Relaxed structures from a DFT study of interstitial B at the 90° Shockley partial in C (Fd-3m)

They can include metastable forms and reference structures, such as a clean host or a free molecule. Learned potentials proposed many of the starting structures, and made any amorphous part.

The defect in the dipole's cell (BC576, charge -1), relaxed in r2SCAN:
577
Lattice="12.3639 -12.4029 0.0097 13.8274 12.4029 -0.0127 0 0 10.0687" pbc="T T T"
C 12.93 -10.567 0.015
C 14.34 -10.037 0.017
C 14.279 -8.494 0.012
C 11.372 -7.984 0.008
C 15.7 -7.964 0.01
C 11.344 -6.435 0.008
C 15.683 -6.442 0.009
C 12.798 -5.924 0.01
C 17.12 -5.937 0.002
C 12.813 -4.38 0.011
C 17.128 -4.426 0.008
C 14.274 -3.878 0.011
C 18.566 -3.944 0.015
C 9.894 -3.84 0.006
C 18.582 -2.443 0.015
C 22.793 -2.369 0.007
C 9.955 -2.286 0.01
C 14.34 -2.335 0.012
C 19.987 -1.904 0.008
C 2.359 -1.817 0.016
C 11.469 -1.789 0.011
C 15.804 -1.845 0.01
C 15.954 -0.296 0.005
C 2.199 -0.248 0.033
C 11.621 -0.243 0.022
C 0.713 0.266 0.017
C 4.981 0.316 0.047
C 13.105 0.258 0.011
C 17.709 1.695 0.003
C 13.252 1.804 0.011
C 4.835 1.892 0.008
C 8.997 1.933 0.02
C 14.747 2.306 0.009
C 10.429 2.381 0.009
C 19.291 3.791 -0.006
C 10.485 3.908 0.006
C 14.821 3.852 0.006
C 16.312 4.349 0.005
C 11.932 4.401 0.005
C 11.952 5.935 0.004
C 16.323 5.911 0.002
C 7.634 5.955 -0.002
C 13.399 6.443 0.002
C 17.794 6.431 0
C 9.072 6.455 0.01
C 9.059 7.975 0.016
C 13.378 7.987 -0.001
C 17.769 8.002 -0.004
C 10.482 8.496 0.004
C 14.819 8.505 -0.001
C 14.754 10.053 -0.001
C 11.838 10.564 -0.007
C 8.772 0.45 0.176
C 7.272 0.459 0.844
C 20.543 0.218 1.049
C 6.946 1.946 1.14
C 7.661 -3.815 1.233
C 7.671 -2.233 1.204
C 21.953 -0.282 1.235
C 20.171 1.731 1.213
C 21.622 2.316 1.248
C 8.326 2.479 1.25
C 5.482 4.46 1.232
C 10.764 -10.575 1.267
C 12.185 -10.046 1.271
C 12.115 -8.5 1.269
C 16.426 -8.471 1.263
C 9.174 -7.997 1.265
C 13.547 -7.982 1.27
C 9.143 -6.436 1.262
C 13.522 -6.443 1.269
C 17.838 -6.439 1.256
C 6.184 -5.945 1.264
C 10.608 -5.916 1.267
C 14.963 -5.933 1.269
C 19.282 -5.948 1.266
C 6.17 -4.352 1.257
C 10.618 -4.361 1.268
C 14.976 -4.404 1.27
C 19.276 -4.445 1.275
C 12.097 -3.859 1.271
C 16.418 -3.915 1.27
C 20.696 -3.912 1.295
C 16.464 -2.392 1.273
C 20.663 -2.37 1.307
C 3.129 -2.325 1.274
C 12.162 -2.314 1.273
C 17.895 -1.941 1.282
C 4.589 -1.764 1.282
C 13.646 -1.812 1.272
C 22.062 -1.847 1.272
C 9.258 -1.739 1.251
C 18.003 -0.423 1.299
C 13.776 -0.266 1.27
C 4.438 -0.201 1.344
C 9.511 -0.188 1.314
C 15.26 0.228 1.264
C 2.895 0.291 1.304
C 10.967 0.284 1.287
C 24.751 0.258 1.252
C 11.099 1.834 1.272
C 15.443 1.771 1.265
C 2.716 1.854 1.269
C 16.993 2.248 1.262
C 12.564 2.33 1.269
C 4.103 2.403 1.26
C 17.045 3.812 1.261
C 12.636 3.874 1.264
C 21.544 3.861 1.252
C 8.346 3.965 1.258
C 18.548 4.307 1.26
C 9.783 4.434 1.262
C 14.105 4.377 1.262
C 9.794 5.949 1.264
C 14.126 5.924 1.26
C 18.542 5.907 1.257
C 15.589 6.434 1.258
C 11.231 6.453 1.26
C 11.212 7.985 1.258
C 15.565 7.99 1.257
C 12.641 8.503 1.256
C 17.021 8.521 1.256
C 12.581 10.046 1.252
C 13.998 10.571 1.254
C 13.859 12.143 1.254
B 19.404 -0.16 1.832
C 7.369 -0.158 2.317
C 6.207 2.471 2.436
C 12.934 -10.566 2.532
C 14.342 -10.035 2.535
C 9.927 -8.51 2.526
C 14.28 -8.495 2.53
C 11.372 -7.986 2.528
C 15.701 -7.971 2.527
C 6.924 -6.466 2.523
C 11.343 -6.437 2.527
C 15.682 -6.448 2.527
C 8.397 -5.921 2.519
C 12.797 -5.926 2.528
C 17.116 -5.945 2.522
C 12.811 -4.383 2.529
C 17.12 -4.441 2.53
C 8.395 -4.339 2.511
C 18.557 -3.973 2.537
C 14.27 -3.882 2.53
C 5.432 -3.824 2.521
C 9.888 -3.834 2.527
C 22.803 -2.375 2.519
C 9.938 -2.276 2.533
C 14.332 -2.341 2.531
C 5.389 -2.223 2.514
C 15.785 -1.855 2.533
C 2.352 -1.819 2.527
C 11.461 -1.786 2.537
C 7.018 -1.699 2.451
C 15.897 -0.304 2.534
C 24.077 -0.27 2.51
C 2.193 -0.247 2.538
C 17.341 0.133 2.53
C 22.594 0.24 2.495
C 0.719 0.266 2.523
C 13.101 0.259 2.541
C 17.666 1.683 2.53
C 13.251 1.805 2.529
C 22.391 1.8 2.514
C 4.81 1.941 2.526
C 8.965 1.881 2.518
C 19.342 2.147 2.535
C 14.747 2.306 2.523
C 23.828 2.344 2.515
C 10.414 2.358 2.526
C 19.294 3.774 2.522
C 10.476 3.897 2.521
C 14.822 3.853 2.52
C 6.203 3.967 2.473
C 20.777 4.349 2.515
C 11.929 4.394 2.52
C 16.314 4.35 2.516
C 7.632 4.459 2.509
C 11.949 5.93 2.517
C 16.326 5.914 2.515
C 7.635 5.96 2.518
C 13.398 6.441 2.516
C 17.801 6.436 2.513
C 9.074 6.455 2.52
C 9.064 7.971 2.528
C 13.378 7.984 2.514
C 17.78 8.018 2.511
C 10.486 8.492 2.515
C 14.817 8.503 2.513
C 14.752 10.05 2.512
C 11.844 10.562 2.509
C 18.547 -2.498 2.558
C 11.611 -0.242 2.553
C 8.819 0.319 2.555
C 19.916 -1.947 2.671
C 5.031 0.444 2.699
C 19.502 -0.482 3.233
C 6.521 0.454 3.377
C 18.053 -0.485 3.725
C 21.957 -0.314 3.741
C 6.85 1.934 3.672
C 10.764 -10.58 3.787
C 12.185 -10.049 3.791
C 12.114 -8.503 3.788
C 16.424 -8.466 3.79
C 9.169 -8.003 3.785
C 13.546 -7.983 3.789
C 9.14 -6.44 3.781
C 13.522 -6.444 3.788
C 17.84 -6.442 3.777
C 19.282 -5.951 3.789
C 6.181 -5.946 3.78
C 10.607 -5.92 3.784
C 14.962 -5.935 3.787
C 19.284 -4.451 3.799
C 6.169 -4.355 3.777
C 10.617 -4.364 3.785
C 14.974 -4.408 3.79
C 20.719 -3.956 3.811
C 12.097 -3.861 3.788
C 16.415 -3.92 3.791
C 7.656 -3.816 3.769
C 20.707 -2.454 3.844
C 16.451 -2.404 3.8
C 3.12 -2.334 3.78
C 12.163 -2.316 3.791
C 7.663 -2.23 3.752
C 17.87 -1.968 3.803
C 22.085 -1.885 3.774
C 4.557 -1.765 3.778
C 13.646 -1.813 3.791
C 9.219 -1.74 3.812
C 13.779 -0.265 3.797
C 4.289 -0.194 3.841
C 15.254 0.231 3.79
C 2.846 0.285 3.807
C 10.916 0.291 3.823
C 24.766 0.252 3.766
C 20.161 1.712 3.846
C 11.089 1.835 3.791
C 15.436 1.777 3.783
C 2.713 1.857 3.787
C 12.562 2.329 3.785
C 16.974 2.265 3.774
C 21.612 2.299 3.789
C 4.103 2.417 3.787
C 8.291 2.397 3.76
C 17.036 3.822 3.773
C 8.329 3.927 3.767
C 12.635 3.873 3.78
C 21.538 3.852 3.777
C 18.538 4.32 3.773
C 9.774 4.414 3.775
C 14.105 4.376 3.778
C 5.484 4.454 3.754
C 9.79 5.936 3.777
C 14.125 5.922 3.775
C 18.538 5.911 3.769
C 11.232 6.442 3.773
C 15.588 6.432 3.773
C 11.217 7.971 3.77
C 15.564 7.987 3.771
C 12.645 8.496 3.77
C 17.017 8.517 3.77
C 12.589 10.039 3.767
C 14.006 10.568 3.77
C 13.874 12.14 3.768
C 9.364 -0.192 3.861
C 20.507 0.17 4.038
C 6.428 -0.178 4.831
C 9.92 -8.52 5.045
C 14.281 -8.494 5.048
C 11.368 -7.99 5.046
C 15.702 -7.963 5.046
C 6.921 -6.466 5.041
C 11.34 -6.439 5.045
C 15.686 -6.439 5.045
C 8.395 -5.926 5.036
C 12.796 -5.926 5.046
C 17.125 -5.933 5.04
C 12.811 -4.381 5.047
C 17.137 -4.417 5.048
C 8.398 -4.349 5.027
C 5.4 -3.852 5.035
C 14.273 -3.878 5.048
C 9.892 -3.842 5.042
C 22.824 -2.416 5.031
C 5.341 -2.295 5.027
C 9.953 -2.287 5.046
C 2.361 -1.818 5.05
C 11.467 -1.789 5.047
C 15.799 -1.845 5.05
C 6.794 -1.725 4.963
C 15.955 -0.297 5.03
C 24.098 -0.285 5.016
C 17.482 0.169 5.005
C 22.649 0.188 4.987
C 13.101 0.259 5.049
C 17.685 1.721 5.014
C 13.25 1.806 5.045
C 22.387 1.764 5.038
C 4.836 1.891 5.042
C 19.267 2.224 5.045
C 14.744 2.309 5.041
C 23.823 2.332 5.038
C 10.429 2.381 5.043
C 6.208 2.45 4.969
C 19.271 3.804 5.034
C 10.485 3.907 5.039
C 14.819 3.854 5.038
C 6.198 3.955 5.002
C 20.763 4.348 5.031
C 7.631 4.445 5.024
C 11.933 4.399 5.038
C 16.308 4.352 5.034
C 7.636 5.947 5.032
C 11.953 5.932 5.035
C 16.322 5.912 5.033
C 9.079 6.437 5.039
C 13.4 6.441 5.034
C 17.792 6.432 5.03
C 9.073 7.942 5.048
C 13.381 7.983 5.032
C 17.768 8.002 5.028
C 10.499 8.467 5.027
C 14.821 8.502 5.031
C 14.757 10.05 5.032
C 11.856 10.545 5.022
C 12.935 -10.567 5.052
C 14.343 -10.037 5.053
C 18.586 -3.934 5.059
C 18.617 -2.411 5.072
C 14.335 -2.335 5.051
C 20.075 -1.943 5.138
C 2.202 -0.249 5.069
C 11.619 -0.243 5.059
C 0.721 0.264 5.053
C 4.981 0.315 5.081
C 8.997 1.932 5.054
C 8.772 0.449 5.211
C 20.435 -0.45 5.424
C 7.272 0.459 5.878
C 21.912 -0.445 6.135
C 7.67 -2.233 6.238
C 6.946 1.945 6.175
C 10.764 -10.584 6.301
C 12.185 -10.05 6.306
C 12.114 -8.503 6.304
C 16.427 -8.472 6.297
C 9.154 -8.024 6.299
C 13.547 -7.982 6.305
C 9.131 -6.449 6.297
C 13.524 -6.44 6.304
C 17.839 -6.442 6.291
C 19.282 -5.958 6.301
C 6.18 -5.941 6.298
C 10.602 -5.925 6.302
C 14.968 -5.927 6.303
C 19.285 -4.461 6.311
C 6.168 -4.35 6.291
C 10.614 -4.365 6.303
C 14.984 -4.394 6.305
C 20.721 -3.98 6.331
C 12.096 -3.861 6.306
C 16.434 -3.898 6.305
C 7.659 -3.814 6.267
C 16.49 -2.361 6.306
C 3.129 -2.326 6.309
C 12.161 -2.314 6.309
C 17.941 -1.886 6.312
C 22.118 -1.946 6.291
C 4.589 -1.764 6.317
C 13.647 -1.81 6.308
C 9.258 -1.739 6.286
C 13.784 -0.264 6.305
C 18.077 -0.33 6.281
C 9.511 -0.188 6.349
C 15.278 0.235 6.296
C 24.754 0.247 6.282
C 2.896 0.29 6.34
C 10.966 0.285 6.323
C 19.906 1.693 6.332
C 11.099 1.835 6.307
C 15.445 1.778 6.297
C 2.718 1.854 6.304
C 21.552 2.217 6.291
C 12.565 2.331 6.305
C 16.979 2.265 6.296
C 4.104 2.402 6.295
C 8.326 2.477 6.285
C 17.035 3.825 6.293
C 21.502 3.817 6.287
C 12.636 3.875 6.299
C 8.347 3.962 6.293
C 18.532 4.333 6.296
C 9.785 4.429 6.297
C 14.105 4.377 6.297
C 5.482 4.457 6.267
C 9.799 5.938 6.299
C 14.125 5.923 6.295
C 18.535 5.917 6.29
C 11.235 6.445 6.296
C 15.588 6.434 6.293
C 11.221 7.971 6.294
C 15.565 7.989 6.292
C 12.647 8.495 6.291
C 17.02 8.521 6.29
C 12.589 10.035 6.286
C 14.003 10.566 6.289
C 13.862 12.138 6.289
C 20.721 -2.495 6.358
C 4.438 -0.201 6.379
C 19.553 0.151 6.413
C 7.369 -0.158 7.352
C 8.394 -4.339 7.544
C 5.389 -2.223 7.549
C 7.017 -1.699 7.486
C 24.053 -0.285 7.515
C 22.539 0.202 7.482
C 22.365 1.765 7.523
C 23.814 2.327 7.536
C 6.207 2.47 7.471
C 6.203 3.965 7.508
C 20.762 4.349 7.547
C 7.632 4.455 7.544
C 17.799 6.441 7.55
C 17.778 8.02 7.547
C 14.751 10.049 7.548
C 11.849 10.551 7.542
C 12.934 -10.567 7.565
C 14.342 -10.036 7.568
C 9.916 -8.523 7.555
C 14.281 -8.495 7.563
C 11.367 -7.992 7.559
C 15.702 -7.969 7.56
C 6.921 -6.466 7.554
C 11.34 -6.44 7.56
C 15.685 -6.444 7.56
C 8.393 -5.923 7.551
C 12.797 -5.926 7.561
C 17.12 -5.94 7.554
C 12.814 -4.381 7.562
C 17.13 -4.429 7.56
C 18.567 -3.958 7.561
C 14.277 -3.875 7.562
C 5.432 -3.822 7.555
C 9.887 -3.835 7.561
C 18.587 -2.466 7.568
C 22.82 -2.398 7.561
C 9.938 -2.276 7.567
C 14.343 -2.333 7.563
C 19.987 -1.953 7.608
C 2.351 -1.82 7.563
C 11.462 -1.785 7.571
C 15.807 -1.837 7.562
C 15.943 -0.288 7.557
C 2.192 -0.248 7.574
C 11.614 -0.241 7.587
C 17.423 0.177 7.554
C 0.715 0.264 7.558
C 8.819 0.32 7.59
C 13.108 0.26 7.574
C 17.666 1.724 7.576
C 13.255 1.806 7.564
C 4.811 1.94 7.561
C 8.965 1.881 7.553
C 19.263 2.233 7.581
C 14.75 2.308 7.561
C 10.415 2.358 7.562
C 19.268 3.809 7.564
C 10.477 3.896 7.558
C 14.822 3.854 7.557
C 11.929 4.394 7.558
C 16.311 4.353 7.555
C 11.95 5.93 7.556
C 16.324 5.917 7.552
C 7.637 5.953 7.554
C 9.08 6.439 7.562
C 13.398 6.44 7.554
C 9.074 7.941 7.57
C 13.378 7.983 7.552
C 10.495 8.475 7.557
C 14.817 8.501 7.55
C 19.796 -0.476 7.704
C 5.031 0.444 7.733
C 6.52 0.454 8.412
C 6.85 1.934 8.707
C 10.757 -10.581 8.811
C 12.182 -10.051 8.818
C 12.113 -8.503 8.819
C 16.424 -8.466 8.823
C 9.168 -8.003 8.812
C 13.546 -7.983 8.821
C 9.14 -6.439 8.811
C 13.523 -6.442 8.82
C 17.84 -6.441 8.809
C 6.181 -5.943 8.814
C 10.607 -5.919 8.816
C 14.964 -5.931 8.819
C 19.281 -5.948 8.819
C 6.169 -4.354 8.811
C 10.618 -4.363 8.817
C 14.98 -4.4 8.82
C 19.28 -4.448 8.826
C 12.099 -3.86 8.82
C 16.424 -3.908 8.819
C 20.714 -3.949 8.833
C 7.656 -3.815 8.802
C 16.476 -2.382 8.82
C 20.694 -2.449 8.841
C 3.119 -2.334 8.815
C 12.167 -2.314 8.823
C 7.663 -2.23 8.786
C 17.914 -1.926 8.815
C 22.074 -1.872 8.808
C 4.557 -1.765 8.813
C 13.653 -1.81 8.822
C 9.219 -1.739 8.846
C 18.095 -0.443 8.767
C 13.792 -0.264 8.825
C 21.948 -0.302 8.765
C 15.277 0.235 8.821
C 20.488 0.169 8.757
C 2.844 0.284 8.841
C 24.739 0.254 8.792
C 20.143 1.717 8.792
C 11.09 1.835 8.826
C 15.446 1.778 8.824
C 2.712 1.857 8.821
C 12.563 2.329 8.821
C 16.979 2.265 8.826
C 21.602 2.299 8.793
C 4.103 2.417 8.821
C 8.291 2.398 8.795
C 17.037 3.824 8.818
C 8.329 3.927 8.803
C 12.636 3.873 8.817
C 21.537 3.853 8.799
C 18.536 4.334 8.816
C 9.774 4.415 8.815
C 14.106 4.376 8.815
C 5.484 4.454 8.787
C 9.79 5.937 8.819
C 14.125 5.923 8.813
C 18.536 5.917 8.81
C 11.23 6.445 8.816
C 15.587 6.433 8.811
C 11.214 7.977 8.815
C 15.563 7.987 8.808
C 12.642 8.5 8.81
C 17.016 8.517 8.806
C 12.583 10.044 8.806
C 14.001 10.57 8.807
C 13.861 12.14 8.799
C 4.288 -0.194 8.875
C 9.365 -0.192 8.895
C 10.918 0.291 8.857
C 6.428 -0.178 9.866
C 6.794 -1.725 9.997
C 19.984 -0.419 9.954
C 22.625 0.238 10.039
C 6.208 2.451 10.003
C 6.198 3.958 10.036
C 9.928 -8.508 10.073
C 6.926 -6.463 10.072
C 8.399 -5.922 10.068
C 8.4 -4.347 10.06
C 5.401 -3.853 10.07
C 5.341 -2.295 10.062
C 24.079 -0.268 10.055
C 17.488 0.152 10.056
C 22.405 1.802 10.053
C 19.333 2.19 10.056
C 23.831 2.347 10.058
C 7.631 4.45 10.059
C 20.776 4.357 10.061
